DFT results

Task: estimate the r2SCAN result for ScMnSi (P-62m).
Answer: average on-site force constant of Sc 122 N/m, average on-site force constant of Mn 121 N/m and average on-site force constant of Si 145 N/m